DFT results

diamond cubic Si [Fd-3m], Au on Si's site next to interstitial C, net spin 1 μB at charge 0 and 0 μB at charge -1 | HISS (remark: the spin is unsure; the same atoms are lower as another defect; may be a broken-symmetry spin state) | ΔQ in the one-dimensional configuration coordinate diagram (0/-1) 1.37 amu^½ Å | maximum displacement of any atom between the q = 0 and q = -1 geometries 0.09 Å
Mg-alloyed rock-salt SrO containing 2 Mg in place of Sr per 16 formula units, one fully relaxed SQS supercell, Cm symmetry, apc ≤ bpc ≤ cpc | GGA-PBEsol (remark: not checked against measurements; the cell is polar, so this may be a frozen ferroelectric's response; includes local shifts around the defects) | point-charge polarization with formal ionic charges 9.6 μC/cm²
C [Fd-3m], (Be_C + Be_C) complex, charge-state-specific ground-state geometry | HSE06 hybrid DFT | variation in defect formation energy with Fermi level at the top of the valence band, charge state -1, isotropic volume change of -1.5% 298 meV | variation in defect formation energy with Fermi level at the top of the valence band, charge state -1, isotropic volume change of +1.5% -303 meV | change in defect formation energy at -2% biaxial strain in the (001) plane, most favorable orientation, charge state -1, Fermi level at the VBM 417 meV | change in defect formation energy at +2% biaxial strain in the (001) plane, most favorable orientation, charge state -1, Fermi level at the VBM -1066 meV | E_form(ε = -1%) − E_form(ε = 0), uniaxial σ ∥ [110], q = -1, EF = EV, lowest-energy orientation 1 meV | E_form(ε = +1%) − E_form(ε = 0), uniaxial σ ∥ [110], q = -1, EF = EV, lowest-energy orientation -366 meV
non-polar orthorhombic (Pbcn) Hf0.75Zr0.25O2 with Mg on 6.25% of the cation sites and compensating vacancies on 3.12% of the O sites, stress-free, one quasi-random Hf23Zr7Mg2O62 cell | r²SCAN+rVV10 | CN_eff(O) 2.9 | mean bond length at O sites 2.076 Å